{"compound": "Al3AsS3(010) slab", "space_group": "Cmc21", "method": "r2SCAN+rVV10", "ionization potential [eV]": 6.61}
{"compound": "λ-Ta2O5", "space_group": "Pbam", "system": "(110) surface", "method": "r2SCAN", "ionization potential [eV]": 6.82}